{"formula": "(022̄1)-oriented rhombohedral Ga1 N3 Ni12 Zn3 surface", "sg": "R3̄m, #166", "xc": "BEEF-vdW, on RPBE's structures", "BEEF-vdW nitrogen adsorption energy E_ads [eV]": -0.66, "BEEF-vdW oxygen adsorption energy E_ads [eV]": 0.07, "nitrogen adsorption energy minus oxygen adsorption energy with the BEEF-vdW functional [eV]": -0.72}